Computed values

With r²SCAN, we obtain for Ti2NiIrCu2Ga2 [P-4m2] a quadrupole coupling size (Ni) of 0.601 MHz, a highest NQR line (Ni) of 0.301 MHz, a field gradient Vzz (Ga) of -0.66 ×10²¹ V/m², a field gradient's asymmetry (Ga) of 0.43, a quadrupole coupling size (Ga) of 2.73 MHz and a highest NQR line (Ga) of 1.41 MHz. Calculations on Tl₂PbGeBr₆ [P2₁/c, #14] with r²SCAN+rVV10 yield a quadrupole coupling size (Ge) of 1.73 MHz and a highest NQR line (Ge) of 0.275 MHz. With r²SCAN+U, we obtain for CsNpSbO6 [Imma] a quadrupole coupling size (Sb) of 75.2 MHz and a highest NQR line (Sb) of 22.5 MHz. With r²SCAN+rVV10, we obtain for CuS2 [Pa-3] a quadrupole coupling size (S) of 29.8 MHz and a highest NQR line (S) of 14.9 MHz. With r²SCAN, we obtain for Nb₂MnFe₃ [P6₃/mmc, #194] a quadrupole coupling size (Mn) of 13.2 MHz, a highest NQR line (Mn) of 3.97 MHz, a field gradient Vzz (Fe) of -4.74 ×10²¹ V/m² and a field gradient's asymmetry (Fe) of 0.44. With r²SCAN, we obtain for Ca2LaSbO6 [P21/c] a quadrupole coupling size (La) of 71.1 MHz, a highest NQR line (La) of 14.2 MHz, a field gradient Vzz (Sb) of -2.75 ×10²¹ V/m², a field gradient's asymmetry (Sb) of 0.79, a quadrupole coupling size (Sb) of 36.1 MHz and a highest NQR line (Sb) of 9.90 MHz. With r²SCAN+rVV10, we obtain for SrCaIrGa [R3m] a quadrupole coupling size (Ca) of 0.193 MHz, a highest NQR line (Ca) of 0.041 MHz, a field gradient Vzz (Ga) of 12.6 ×10²¹ V/m², a field gradient's asymmetry (Ga) of 0.00, a quadrupole coupling size (Ga) of 52.3 MHz and a highest NQR line (Ga) of 26.1 MHz. With r²SCAN, we obtain for LiNbO2 [P63/mmc] a quadrupole coupling size (Nb) of 25.2 MHz, a highest NQR line (Nb) of 4.21 MHz, a field gradient Vzz (O) of -1.78 ×10²¹ V/m², a field gradient's asymmetry (O) of 0.00, a quadrupole coupling size (O) of 1.10 MHz and a highest NQR line (O) of 0.330 MHz. With r²SCAN, we obtain for Na₂LiTlF₆ [P2₁/c, #14] a quadrupole coupling size (Li) of 0.079 MHz, a highest NQR line (Li) of 0.040 MHz, a field gradient Vzz (Tl) of 6.08 ×10²¹ V/m² and a field gradient's asymmetry (Tl) of 0.51. With r²SCAN, we obtain for Ba2Pd6ZnAs [C2/m] a quadrupole coupling size (Zn) of 34.4 MHz, a highest NQR line (Zn) of 10.2 MHz, a field gradient Vzz (As) of -5.88 ×10²¹ V/m², a field gradient's asymmetry (As) of 0.07, a quadrupole coupling size (As) of 44.2 MHz and a highest NQR line (As) of 22.1 MHz. Calculations on BiMgSc₂O₆ [R3, #146] with r²SCAN yield a quadrupole coupling size (Mg) of 2.25 MHz and a highest NQR line (Mg) of 0.674 MHz. Calculations on KAg₂SbS₄ [I4̄2m, #121] with r²SCAN+rVV10 yield a quadrupole coupling size (S) of 29.6 MHz and a highest NQR line (S) of 15.6 MHz. With r²SCAN+U+rVV10, we obtain for Ba2CrCl6 [P21/c] a quadrupole coupling size (Cr) of 22.3 MHz and a highest NQR line (Cr) of 11.2 MHz. With r²SCAN+rVV10, we obtain for Tl₄SrBr₆ [R3̄c, #167] a quadrupole coupling size (Br) of 22.5 MHz and a highest NQR line (Br) of 12.2 MHz. With r²SCAN+rVV10, we obtain for RbPbCuS₂ [P2/c, #13] a quadrupole coupling size (S) of 6.91 MHz and a highest NQR line (S) of 3.48 MHz. With r²SCAN, we obtain for BiIrS [Pca2₁, #29] a quadrupole coupling size (S) of 1.41 MHz and a highest NQR line (S) of 0.745 MHz. Calculations on LaScIrO₆ [P3̄1c, #163] with r²SCAN yield a quadrupole coupling size (Sc) of 8.75 MHz, a highest NQR line (Sc) of 1.87 MHz, a field gradient Vzz (O) of 7.54 ×10²¹ V/m², a field gradient's asymmetry (O) of 0.12, a quadrupole coupling size (O) of 4.67 MHz and a highest NQR line (O) of 1.40 MHz. With r²SCAN, we obtain for NiPdPtCu [P4mm, #99] a quadrupole coupling size (Pd) of 32.4 MHz, a highest NQR line (Pd) of 9.72 MHz, a field gradient Vzz (Cu) of -0.55 ×10²¹ V/m², a field gradient's asymmetry (Cu) of 0.00, a quadrupole coupling size (Cu) of 2.95 MHz and a highest NQR line (Cu) of 1.47 MHz. Calculations on AlH₇B₂P₂O₁₃ [C2/c, #15] with r²SCAN yield a quadrupole coupling size (B) of 0.186 MHz, a highest NQR line (B) of 0.098 MHz, a field gradient Vzz (P) of -2.64 ×10²¹ V/m² and a field gradient's asymmetry (P) of 0.67. Calculations on CaCu₂AgAl₂ [Cmmm, #65] with r²SCAN yield a quadrupole coupling size (Cu) of 11.8 MHz, a highest NQR line (Cu) of 6.36 MHz, a field gradient Vzz (Ag) of 10.1 ×10²¹ V/m², a field gradient's asymmetry (Ag) of 0.61, a field gradient Vzz (Al) of -2.14 ×10²¹ V/m² and a field gradient's asymmetry (Al) of 0.70. Calculations on CaCoRuSi₂ [I4̄m2, #119] with r²SCAN yield a quadrupole coupling size (Co) of 3.13 MHz, a highest NQR line (Co) of 0.670 MHz, a field gradient Vzz (Ru) of 3.90 ×10²¹ V/m², a field gradient's asymmetry (Ru) of 0.00, a quadrupole coupling size (Ru) of 43.3 MHz and a highest NQR line (Ru) of 13.0 MHz. With r²SCAN, we obtain for Li₂PdO₂ [Immm, #71] a quadrupole coupling size (O) of 5.76 MHz and a highest NQR line (O) of 1.71 MHz. With r²SCAN+rVV10, we obtain for C16H10ClN3O2Zn [P21/m] a quadrupole coupling size (O) of 6.48 MHz, a highest NQR line (O) of 1.80 MHz, a field gradient Vzz (Cl) of 9.78 ×10²¹ V/m², a field gradient's asymmetry (Cl) of 0.05, a quadrupole coupling size (Cl) of 19.3 MHz and a highest NQR line (Cl) of 9.67 MHz. With r²SCAN, we obtain for V₃Al₂C [P4₁32, #213] a quadrupole coupling size (Al) of 2.65 MHz, a highest NQR line (Al) of 0.795 MHz, a field gradient Vzz (C) of -0.70 ×10²¹ V/m² and a field gradient's asymmetry (C) of 0.00.